{"compound": "diffusion of the pair of substitutional Ag and a vacancy on Ru sites along the Σ5 (310)[001] symmetric tilt grain boundary in CsCl-type RuAl", "method": "r2SCAN", "remark": "not checked against measurements", "segregation energy from the same defect in bulk RuAl (negative if bound) [eV]": -1.02}